[r2SCAN+SOC] ordered HgGa0.5Al0.5 (space group #12): density of states within about 0.2 eV of the Fermi level = 0.358 states/eV per atom
[DFT (PBEsol)] W2NbZrC2 (space group #6): density of states within about 0.2 eV of the Fermi level = 0.380 states/eV per atom, shear modulus (Hill average) = 127.8 GPa, Young's modulus (Hill average) = 327.1 GPa, Drude plasma energy (mean over directions) = 3.805 eV, resistivity times mean free path, ρλ (mean over directions) = 16.14 10⁻¹⁶ Ω m², Poisson's ratio (Hill average) = 0.280
[DFT (PBEsol)] Cu2PSe4 (space group #121): density of states within about 0.2 eV of the Fermi level = 0.764 states/eV per atom, shear modulus (Hill average) = 13.75 GPa, Young's modulus (Hill average) = 36.93 GPa, elastic constant C11 = 45.41 GPa, elastic constant C12 = 29.96 GPa, elastic constant C13 = 39.01 GPa
[OFR2] PbSnGe3Si3 (space group #6), +2% biaxial strain parallel to (001), zero out-of-plane strain: density of states within about 0.2 eV of the Fermi level = 0.050 states/eV per atom
[hybrid DFT (HSE06)] YLa2Mg (space group #123): density of states within about 0.2 eV of the Fermi level = 1.224 states/eV per atom, mean Fermi velocity = 3.049 10⁵ m/s
[DFT (PBEsol)] SiGe4C (space group #156), external pressure of 3 GPa: density of states within about 0.2 eV of the Fermi level = 0.111 states/eV per atom
[r2SCAN+rVV10+SOC] C49 HfSi2: density of states within about 0.2 eV of the Fermi level = 0.228 states/eV per atom
[HSE06+D3(BJ)] Zr2SSe2Te (space group P3m1): density of states within about 0.2 eV of the Fermi level = 0.151 states/eV per atom, shear modulus (Hill average) = 28.99 GPa, Young's modulus (Hill average) = 70.31 GPa, elastic constant C11 = 109.0 GPa, elastic constant C12 = 19.57 GPa, elastic constant C13 = 15.78 GPa
[AM05] V2TiC2 (space group #166): density of states within about 0.2 eV of the Fermi level = 0.361 states/eV per atom
[r2SCAN+SOC] VMgCl6 (space group #148), at the lattice parameters of MgCrCl6: density of states within about 0.2 eV of the Fermi level = 0.526 states/eV per atom, largest spin moment on one atom = 1.162 μB, largest orbital moment on one atom, in size = 0.079 μB
[DFT (r2SCAN)] AlRu3Ti2 (space group #123): density of states within about 0.2 eV of the Fermi level = 0.409 states/eV per atom, Drude plasma energy (mean over directions) = 4.959 eV, Drude plasma energy (in the basal plane) = 5.037 eV, Drude plasma energy (along c) = 4.799 eV, resistivity times mean free path, ρλ (mean over directions) = 12.46 10⁻¹⁶ Ω m², resistivity times mean free path, ρλ (in the basal plane) = 14.16 10⁻¹⁶ Ω m²
[rev-vdW-DF2] Ti3TaGa2N2 (space group P3m1): density of states within about 0.2 eV of the Fermi level = 0.466 states/eV per atom
[hybrid DFT (HSE06)] Ni2ZrSb (space group #194): density of states within about 0.2 eV of the Fermi level = 0.475 states/eV per atom
[hybrid DFT (HSE06)] ordered In0.25Ga0.75P0.5Sb0.5 (space group #156), at the lattice parameters of InAl3P2Sb2: density of states within about 0.2 eV of the Fermi level = 0.019 states/eV per atom
[DFT (r2SCAN)] TiNbIn (space group I4mm): density of states within about 0.2 eV of the Fermi level = 1.120 states/eV per atom, mean Fermi velocity = 2.496 10⁵ m/s, Drude plasma energy (mean over directions) = 3.586 eV, Drude plasma energy (in the basal plane) = 4.006 eV, Drude plasma energy (along c) = 2.544 eV, resistivity times mean free path, ρλ (mean over directions) = 11.31 10⁻¹⁶ Ω m²
[HISS+SOC] CuTaTi (space group #129), at the lattice parameters of TiWCu: density of states within about 0.2 eV of the Fermi level = 0.701 states/eV per atom